Q: What does DFT (PBEsol) give for Ga substituting for Si (next to 4 Si) in SiGe2 (space group P3m1) (25% Ga)?
A: The cell length a is 3.971 Å, the lattice parameter c is 19.64 Å, the avg. dopant–NN distance (4 neighbors) is 2.446 Å and the atomic volume change ΔΩ/Ω_0 is 1.812 %.

Q: What does MACE-MPA-0 (machine-learned potential) give for SnSi3C4 (space group P-43m)?
A: The E_f is 0.06 eV per atom.

Task: estimate the PET-OMat-S (machine-learned potential) result for Sn4Te3S (space group Pm-3m).
Answer: θ_D from elastic constants 195.4 K

Task: estimate the DFT (PBE) result for the (010) surface of Ga2AsP (space group Cm) (11.7 Å film).
Answer: ionization potential (IP) 5.17 eV